According to rev-vdW-DF2, Cp adsorbed on Si-terminated TaSi2(10-12) has a net Bader charge on the adsorbate of -0.66 e, a work function change on adsorption (one adsorbate per 1.53 nm²) of -0.46 eV and a highest harmonic wavenumber of the adsorbate of 3132 cm-1.
According to HSE06 (relaxed in HSE06) + transition-state theory with r2SCAN prefactors, an O vacancy in amorphous In-Ga oxide (In:Ga = 2:1) (180-atom sample no. 3) (remark: a learned potential made the glass; not checked against measurements) has an activation energy of the defect's diffusivity (charge +2, 100 to 400 °C) of 1.29 eV and a log10 of the diffusivity's Arrhenius prefactor in cm²/s (charge +2, 100 to 400 °C) of -0.2.
According to detailed balance with unit sticking on r2SCAN+rVV10//rev-vdW-DF2, C2H6/Mo(111) (remark: the same calculation in rev-vdW-DF2 missed its lab check on binding energies) has a log10 of the desorption rate constant in s⁻¹ (200 °C) of 10.5, a log10 of the desorption rate constant in s⁻¹ (300 °C) of 11.1 and a log10 of the desorption rate constant in s⁻¹ (400 °C) of 11.5.
According to transition-state theory on r2SCAN+rVV10, the reaction Nb-O + H2O → Nb-OH + H-O of one molecule with one Nb-O bond in Nb2O5 (amorphous) (attack on Nb bonded to 6 O, cleaving one typical 2 Å bond to O that bridges 2 Nb at 163°) (remark: not checked against measurements; a learned potential made the glass; other bonds change too; the search is unsure in glasses with a metal; includes the molecule's move from another atom, where it may react more easily; rough, as the saddle's unstable mode wasn't resolved; the attacked bond doesn't fully break; no tunnelling or back reaction) has a log10 of the rate constant in s⁻¹ (once the molecule is beside the bond, 400 °C) of 2.8 and a log10 of the rate constant in s⁻¹ (once the molecule is beside the bond, 900 °C) of 6.9.
According to r2SCAN + SOC, trigonal SrGe2 [P-3m1, No. 164] (r2SCAN lattice parameters and atomic positions) has a ballistic conductance per area (across the (0001) plane) of 0.0435 ×10¹⁵ S/m², a ballistic conductance per area (across the (10-10) plane) of 0.0796 ×10¹⁵ S/m², a ballistic conductance per area (across the (11-20) plane) of 0.0801 ×10¹⁵ S/m² and a ballistic conductance per area (across the (10-11) plane) of 0.0691 ×10¹⁵ S/m².
At the transition-state theory on rev-vdW-DF2//r2SCAN+rVV10 level, the reaction Ru(chd)(CO)3 → C9H7O3Ru* + H* (by C-H scission, with the H going to the surface's N; Ru(chd)(CO)3 = tricarbonyl(1,3-cyclohexadiene)ruthenium) on TiN (100), bare (10 Pa gas pressure, 1.16 nm² cell) (remark: this method missed its lab check on sticking probabilities; with estimated vibrations) shows a log10 of the rate constant of the reaction from the adsorbed state in s⁻¹ (250 °C) of 2.2.
According to rev-vdW-DF2, SiHCH3* → CH3* + SiH* on Ni/Si-terminated NiSi(111) (remark: this method missed its lab check) has an activation barrier from the adsorbed reactant of 0.93 eV.
At the CCSD(T)//PBE0-D3(BJ) level, the gas-phase reaction SnH3Ph → SnH2 + C6H6 (remark: not checked against measurements) shows an activation enthalpy at 298 K (one step) of 210.0 kJ/mol.
At the rev-vdW-DF2 level, the conversion of adsorbed Cp to adsorbed CHCHCHCHCH on Ru(10-11) shows a C-C distance in the transition state (breaking bond) of 1.94 Å, a magnitude of the transition state's imaginary frequency (rigid slab) of 432 cm-1, a net Bader charge on the adsorbate in the transition state of -0.72 e and a zero-point correction to the forward barrier of -0.06 eV.
According to transition-state theory with Eckart tunneling on r2SCAN-D4//ωB97X-D3(BJ), the gas-phase ligand exchange Mo(CH2CHCH2)Cp(CO)2 + AlCl3 → MoCpCl(CO)2 + Al(CH2CHCH2)Cl2 (remark: not checked against measurements; in ωB97M-V at 300 °C it's limited by the products' separation, so only an upper bound) has a log10 of the rate constant in cm³ molecule⁻¹ s⁻¹ (100 °C, high-pressure limit) of -28.5, a log10 of the rate constant in cm³ molecule⁻¹ s⁻¹ (200 °C, high-pressure limit) of -24.0, a log10 of the rate constant in cm³ molecule⁻¹ s⁻¹ (300 °C, high-pressure limit) of -21.1 and a log10 of the rate constant in cm³ molecule⁻¹ s⁻¹ (400 °C, high-pressure limit) of -19.1.
According to transition-state theory on optB88-vdW//r2SCAN+rVV10, phenylphosphonic acid adsorbed on amorphous SiO2 with 4.1 OH per 100 Å² of surface (supercell area of 1.45 nm²) (remark: not checked against measurements; one patch of a glass that a learned potential made; the slab has a lower form) has a Arrhenius activation energy of molecular desorption (250 °C) of 1.80 eV, a log10 of the rate constant of molecular desorption in s⁻¹ (150 °C) of -1.7, a log10 of the rate constant of molecular desorption in s⁻¹ (250 °C) of 2.5, a log10 of the rate constant of molecular desorption in s⁻¹ (350 °C) of 5.2 and a log10 of the rate constant of molecular desorption in s⁻¹ (450 °C) of 7.2.
At the HSE06-D3(BJ)//r2SCAN+rVV10 with a ωB97M-V cluster correction level, the etch step (*Ge)(*GeH)(*Si)SiH + H2O(g) → (*Ge)(*GeH)SiH(OH) + *SiH (H2O breaking the Si-Si back bond) on Si0.5Ge0.5(100)-(2×1), with one H on each dimer atom (at the Si that starts bonded to H at 1.49, Si at 2.36, Ge at 2.40 and Ge at 2.45 Å, whose 2.36 Å bond breaks, 1.22 nm² cell) (remark: not checked against measurements; one random arrangement of the alloy) shows an adsorption energy before reaction (negative if bound) of -0.26 eV and a reaction energy (from the separated reactants to the product) of -0.23 eV.
At the DFT-PBEsol level, perovskite SrTiO3 with 4 Ca for Sr in 8 formula units (one quasi-random cell, (001) film at -1% biaxial strain, space group Pm) (remark: not checked against measurements; for one orientation of the dopants) shows a lowest zone-center optical phonon (40-atom cell, no LO-TO splitting) of 40 cm-1 and a highest zone-center optical phonon (40-atom cell, no LO-TO splitting) of 823 cm-1.
At the r2SCAN-D4//ωB97X-D3(BJ) level, the gas-phase dissociative ionization e⁻ + SnH3(OMe) → SnH3⁺ + OCH3 + 2 e⁻ (remark: not checked against measurements) shows a thermochemical threshold energy at 0 K of 10.77 eV.
At the LAK + Landauer transport level, the Σ85 (920)[001] symmetric tilt grain boundary in fcc Cu (remark: the same calculation in r2SCAN missed its lab check) shows a specific resistance of 0.126 fΩ m², a mean electron reflection probability of 12.4 % and a Landauer conductance per area of 0.9897 ×10¹⁵ S/m².
According to HSE06 on r2SCAN+rVV10 geometries, the antipolar Pbca phase of HfO2 with 6.25% Ce substitution on the cation sublattice (zero stress, one Hf30Ce2O64 special quasirandom structure (SQS)) (remark: not checked against measurements) has a highest filled level relative to the polar Pca21 phase's (aligned at the anions) of -0.11 eV and a lowest empty level relative to the polar Pca21 phase's (aligned at the anions) of 0.02 eV.